Calculated properties

hexagonal TaNb2P3 (P-6m2)
functional: PET-OMAD-S (machine-learned potential)
volume: 15.5 Å³/atom